First-principles data

| Formula | Space group | Case | Functional | Remark | Result |
|---|---|---|---|---|---|
| Li2AlBS4 | No. 82 | Si(B), on 1 of 8 sublattice sites | r²SCAN | doubtful: the k-mesh, or the interpolation on it, may be too coarse | mean distance between the dopant and its 4 nearest neighbours 2.212 Å; relative change in volume per atom 1.425 % |
| silica | No. 2 | Pt(Si) (site 1 of 2), on 1 of 12 sublattice sites | r²SCAN | - | mean distance between the dopant and its 4 nearest neighbours 1.927 Å; relative change in volume per atom 5.754 % |
| Au4In5Sn3 | No. 121 | Hg(In) (site 3 of 3), 20% Hg-doped | r²SCAN | - | mean distance between the dopant and its 4 nearest neighbours 2.954 Å |
| La3BiO6 | No. 148 | Br(O) (site 2 of 2), on 1 of 24 sublattice sites | HSE06 | - | mean distance between the dopant and its 4 nearest neighbours 3.146 Å; relative change in volume per atom 1.915 % |